Simulation summary

| Compound | Case | Functional | Remark | Intrinsic activation energy of the surface step, from the adsorbed reactant [eV] | E<sub>TS</sub> − E(separately adsorbed products) [eV] | Apparent activation energy relative to the gas-phase reactant [eV] | E<sub>TS</sub>(covered) − E<sub>TS</sub>(clean), both relative to the gas phase [eV] |
|---|---|---|---|---|---|---|---|
| dissociation of adsorbed N<sub>2</sub>H<sub>4</sub> into 2 adsorbed NH<sub>2</sub> on Mo(110) with 12.5 preadsorbed NH per nm² | lateral cell area: 1.12 nm² | rev-vdW-DF2 | this method missed its lab check on clean surfaces' barriers; the barrier may be too high, as the path starts above the reactants' lowest state | 1.09 | 3.49 | 0.35 | 1.80 |